DFT results

formula  space group  functional  remark  theoretical direct band gap [eV]
Na1 P1 Zn1  P-6m2  PBEsol  -  0.900
Mo2S3Se  P3m1  GFN1-xTB (tight binding)  doubtful: it relaxed to a cell whose proportions differ from the given one's by over 8%  0.937